[r2SCAN meta-GGA] Rh3Sn (P6_3/mmc, hexagonal): density = 11.74 g/cm³, energy above competing phases = 21 meV/atom, cohesive energy = 5.16 eV/atom, states at Fermi level = 0.79 per eV per atom